Computed values

hexagonal Li2NiPt3 (No. 189)
functional: DFT (r2SCAN)
volume per atom: 14 Å³/atom